DFT results

According to GGA-PBE, CsLaAlAsTe<sub>2</sub> (space group Cmcm) has a calculated energy band gap of 0.91 eV.